Simulation summary

When a Se_Te center in Ag2CdSnTe4 (space group I-42m, tetragonal) (sublattice concentration 1/16) is calculated with HISS, the theoretical largest energy gap near the Fermi level is 0.933 eV and the theoretical gap between the highest occupied and lowest unoccupied levels is 0.933 eV. We ran r2SCAN meta-GGA on BaSn2F5I (space group Pmma, orthorhombic) and found that its theoretical largest energy gap near the Fermi level is 2.934 eV and its theoretical gap between the highest occupied and lowest unoccupied levels is 2.934 eV. We ran PBE0 on a neutral In_Ga center (site 3 of 3) in ordered In0.5Ga0.5As0.5Sb0.5 (space group Pmm2, orthorhombic) (periodic cell with 24 atoms) and found that its theoretical largest energy gap near the Fermi level is 0.814 eV and its theoretical gap between the highest occupied and lowest unoccupied levels is 0.814 eV. We ran HSE06 hybrid DFT on S substituting for O in Cs2MoOCl5 (space group I4mm) (1 in 4) and found that its theoretical largest energy gap near the Fermi level is 2.251 eV, its theoretical gap between the highest occupied and lowest unoccupied levels is 2.251 eV, its net magnetic moment of the simulation cell (spin only) is 4 Bohr magnetons and its maximum spin magnetic moment on a single atom is 0.831 Bohr magnetons. When pyrite-type GeN2 (space group Pa-3) is calculated with HISS, the theoretical largest energy gap near the Fermi level is 4.633 eV and the theoretical gap between the highest occupied and lowest unoccupied levels is 4.633 eV. We ran HSE06+D3(BJ) on SnPt2S4Se2 (space group P3m1, trigonal) and found that its theoretical largest energy gap near the Fermi level is 1.107 eV and its theoretical gap between the highest occupied and lowest unoccupied levels is 1.107 eV. When a neutral Te_W center (12-fold site) in a sheet of WSTe (periodic cell with 36 atoms) is calculated with r2SCAN meta-GGA, the theoretical largest energy gap near the Fermi level is 0.563 eV and the theoretical gap between the highest occupied and lowest unoccupied levels is 0.308 eV. We ran HSE06 hybrid DFT on a Bi_Nb center in KNbO3 (space group Amm2, orthorhombic) (sublattice concentration 1/6) and found that its theoretical largest energy gap near the Fermi level is 2.790 eV and its theoretical gap between the highest occupied and lowest unoccupied levels is 2.790 eV. We ran DD-r2SCANH on a Sb_S center (site 2 of 3) in Y3CuSiS7 (space group P63, hexagonal) (sublattice concentration 1/14) and found that its theoretical largest energy gap near the Fermi level is 1.232 eV, its theoretical gap between the highest occupied and lowest unoccupied levels is 0.931 eV, its net magnetic moment of the simulation cell (spin only) is 1 Bohr magnetons and its maximum spin magnetic moment on a single atom is 0.237 Bohr magnetons. We ran PBE0 on Nb substituting for Hf in BaHfS3 (space group Cmmm) (1 in 6) (remark: doubtful) and found that its theoretical largest energy gap near the Fermi level is 1.450 eV. When Cd4P7Te (space group P1) (far pair) is calculated with HSE06 hybrid DFT, the theoretical largest energy gap near the Fermi level is 0.772 eV and the theoretical gap between the highest occupied and lowest unoccupied levels is 0.772 eV. When ordered Mg0.4Cd0.6S0.2Se0.8 (space group Imm2, orthorhombic) is calculated with optB88-vdW, the theoretical largest energy gap near the Fermi level is 1.238 eV and the theoretical gap between the highest occupied and lowest unoccupied levels is 1.238 eV.